Calculated properties

CoFe₂Ag₃O₆ (No. 12); PBE+U; formation energy -1.16 eV per atom
cubic SrCl₂, initial structure: Pbcn; PBE+D3(BJ); formation energy -2.65 eV per atom; vs measured: formation enthalpy = -828.9 kJ/mol (cubic, 298 K)
Ru₂SrBaO₆ (No. 44); WC (remark: doubtful: it includes the strain energy of another functional's geometry); formation energy -1.84 eV per atom
ordered Sn₀.₆₂₅Ge₀.₃₇₅O (No. 99), P4mm atomic arrangement with 50% mixed pairs; SevenNet-l3i5 (machine-learned potential) (remark: doubtful: it includes the strain energy of another functional's geometry); formation energy -1.17 eV per atom
Co₂NCl (No. 156); AM05; formation energy -0.07 eV per atom
CrCdTe₂ (No. 160); revPBE (remark: doubtful: it includes the strain energy of another functional's geometry); formation energy -0.18 eV per atom
Mg2PbBiBr3 (P4/mmm); PET-OMat-S (machine-learned potential); formation energy -0.81 eV per atom
ordered Sc₀.₅In₀.₅N (No. 38); PET-OMat-S (machine-learned potential); formation energy -0.81 eV per atom
InSc₂N₃ (No. 164); LDA; formation energy -1.58 eV per atom
Ni₂Pt₃Fe (No. 10); PBE (remark: doubtful: it includes the strain energy of another functional's geometry); formation energy -0.14 eV per atom
Co₂CuTa (No. 123); PBEsol; formation energy -0.17 eV per atom
Si₅C₃ (No. 215); PET-MAD-S 1.6 (machine-learned potential); formation energy 0.14 eV per atom
WMoZr₂Si₈ (No. 21); MACE-MPA-0 (machine-learned potential); formation energy -0.38 eV per atom
cubic PbZrO3 (Pm-3m), started as Pmmm; LAK (remark: doubtful: it includes the strain energy of another functional's geometry); formation energy -2.79 eV per atom
ordered Zr₀.₂₅Ti₀.₇₅Si (No. 11); WC (remark: doubtful: it includes the strain energy of another functional's geometry); formation energy -0.84 eV per atom
Al₃Ir (No. 194); PET-OMAD-S (machine-learned potential); formation energy -0.63 eV per atom
CrSe₂, free-standing 2D crystal; PET-OMat-S (machine-learned potential) (remark: not the ground state); formation energy -0.45 eV per atom
Co₆WTa (No. 123); SevenNet-0 (machine-learned potential); formation energy -0.14 eV per atom
Pt3LiPd (P21/m); PBEsol; formation energy -0.28 eV per atom
PbGe₂C (No. 187); PBE; formation energy 0.65 eV per atom
HgCu₂Cd₂MgO₆ (No. 8); PBEsol; formation energy -0.93 eV per atom
L12 Fe3Ni (Pm-3m); MACE-MPA-0 (machine-learned potential); formation energy 0.04 eV per atom
ordered HfS₀.₅Se₁.₅ (No. 5); MACE-MPA-0 (machine-learned potential); formation energy -1.13 eV per atom
Cd₃Se₂Te (No. 156), P3m1 atomic arrangement with 33% mixed pairs; PBEsol; formation energy -0.48 eV per atom